Measurements on PbTiO3 (macedonite, P4mm) find a formation enthalpy of -1198.7 kJ/mol (298.15 K). At the MACE-MPA-0 (machine-learned potential) level, PbTiO3 (R32) shows an enthalpy of formation of -2.30 eV/atom.